First-principles data

Calculations on rhombohedral O12Sc6Ta in R-3 with DFT (PBEsol) yield an E_f of -3.4 eV/atom.

Calculations on MnRh2In4 in P4/mmm with vdW-DF2 (remark: doubtful: it includes the strain energy of another functional's geometry) yield an E_f of 0.0 eV/atom.

With OFR2, we obtain for orthorhombic SeTeTi3 in Cmcm (remark: doubtful: it includes the strain energy of another functional's geometry) an E_f of -0.8 eV/atom.

Calculations on monoclinic Cd2O8SiSn2 in C2/m with r²SCAN+rVV10 (remark: doubtful: it includes the strain energy of another functional's geometry) yield an E_f of -1.8 eV/atom.

With vdW-DF2, we obtain for tetragonal GePd2SiSr2 in P4mm (remark: doubtful: it includes the strain energy of another functional's geometry) an E_f of -0.5 eV/atom.

With optB86b-vdW, we obtain for hexagonal O6TiW2 in P-6m2 (remark: doubtful: it includes the strain energy of another functional's geometry) an E_f of -2.3 eV/atom.

With DFT (PBEsol), we obtain for NaAuI6 in P-1 an E_f of -0.6 eV/atom.

Calculations on Ca2ScO3F in P4/nmm with DFT (PBEsol) yield an E_f of -3.3 eV/atom.

With MACE-MPA-0 (machine-learned potential), we obtain for Ge5SnSTeSe4 in Cm an E_f of -0.2 eV/atom.

With PBEsol+D3, we obtain for monoclinic Bi7SbTe12 in Pm (remark: doubtful: it includes the strain energy of another functional's geometry) an E_f of -0.1 eV/atom.

Calculations on tetragonal CoIrRu4Si2 in P-4m2 with DFT-LDA (remark: doubtful) yield an E_f of 0.0 eV/atom.

Calculations on trigonal HfS3TeZr in P3m1 with DFT-LDA (remark: doubtful: it includes the strain energy of another functional's geometry) yield an E_f of -1.5 eV/atom.

Calculations on cubic IrRu7 in Fm-3m with MACE-MPA-0 (machine-learned potential) yield an E_f of 0.1 eV/atom.

Calculations on Ti2Co3Si in P63/mmc with rMS-RPBEl yield an E_f of -0.6 eV/atom.

With r2SCAN meta-GGA, we obtain for trigonal Fe2MgO9Sr3 in P3m1 an E_f of -2.4 eV/atom.

With BLYP, we obtain for trigonal H6NiPdRb2 in P-3m1 (remark: doubtful: it includes the strain energy of another functional's geometry) an E_f of -0.2 eV/atom.

Calculations on monoclinic Ge2Pd2SeTe in P2_1 with DFT-LDA (remark: doubtful: it includes the strain energy of another functional's geometry) yield an E_f of -0.3 eV/atom.

Calculations on rhombohedral Mg2Mn2S3Se in R3m with HSE06 hybrid DFT (remark: not the ground state) yield an E_f of -1.3 eV/atom.

Calculations on orthorhombic LiNaSe6Ta2 in Amm2 with LAK (remark: doubtful: it includes the strain energy of another functional's geometry) yield an E_f of -0.8 eV/atom.

Calculations on cubic Co2MgZr in Fm-3m with r2SCAN meta-GGA yield an E_f of -0.1 eV/atom.

With DFT (PBEsol), we obtain for rhombohedral CdHg3S2Se2 in R-3m an E_f of -0.2 eV/atom.

With SCAN+rVV10, we obtain for BaGaSiF in P4/nmm an E_f of -1.8 eV/atom.

Calculations on LiC2N3 in Cmcm with HSE06+D3(BJ) (remark: doubtful: it includes the strain energy of another functional's geometry) yield an E_f of -0.1 eV/atom.

With DFT (PBEsol), we obtain for tetragonal Au4Ga in I-42m an E_f of 0.0 eV/atom.

Calculations on Li2PbCrO4 in I-42m with SCAN (remark: doubtful: it includes the strain energy of another functional's geometry) yield an E_f of -2.0 eV/atom.

Calculations on Cs4Se2TeS3 in Cc (P1 order with 62% unlike pairs) with HSE06 hybrid DFT (remark: doubtful: a label or description may not fit the structure that was computed) yield an E_f of -0.9 eV/atom.

With MS-PBEl, we obtain for hexagonal HgO in P6_3mc an E_f of -0.1 eV/atom. Experimentally, HgO (red, orthorhombic, Pnma) has a formation enthalpy of -90.71 kJ/mol (298.15 K).

With SevenNet-0 (machine-learned potential), we obtain for orthorhombic Ag3F8Te in C222 an E_f of -1.4 eV/atom.

With r2SCAN meta-GGA, we obtain for LaYMnRh2 in Pmmn an E_f of -0.7 eV/atom.

With HSE06 hybrid DFT, we obtain for tetragonal AlCNi2Ru in P4/mmm an E_f of -0.3 eV/atom.

With r²SCAN+D3(BJ), we obtain for monoclinic Pt2Se4Te2Ti in Cm an E_f of -0.6 eV/atom.

Calculations on rhombohedral Al4NiSn2Y in R-3m with mBEEF (remark: doubtful: it includes the strain energy of another functional's geometry) yield an E_f of -0.4 eV/atom.